First-principles data

r2SCAN+U gives Ruddlesden–Popper Sr3Ti2O7 [I4/mmm] a formation energy of -3.4 eV per atom. r²SCAN predicts that V2B [I4/m] (without spin polarization) has a formation energy of -0.6 eV per atom. r²SCAN predicts that CaPd2Au4 [I4/mmm] has a formation energy of -0.5 eV per atom. r2SCAN+rVV10 gives AgHg2InS4 [I-42m] a formation energy of -0.4 eV per atom. r2SCAN+D4 gives GeAs2Te4 [R3m] a formation energy of 0.0 eV per atom. r2SCAN+rVV10 gives Rb3Au3I8 [C2/c] a formation energy of -0.8 eV per atom. r2SCANh predicts that TlAg7Cd16Ga8S32 [Cm] has a formation energy of -0.8 eV per atom. r2SCAN+rVV10 predicts that Ag16RhSn7Te8S16 [P1] has a formation energy of -0.2 eV per atom. r²SCAN gives Ca2Au3As [Cmce] a formation energy of -0.8 eV per atom. r²SCAN predicts that lithium niobite (LiNbO2) has a formation energy of -2.6 eV per atom. r2SCAN+U gives RbBrF4 (rubidium tetrafluoridobromate(III)) [I4/mcm] a formation energy of -1.8 eV per atom. r2SCAN+rVV10 predicts that Ba2P2S5 [Pca2_1] has a formation energy of -1.4 eV per atom.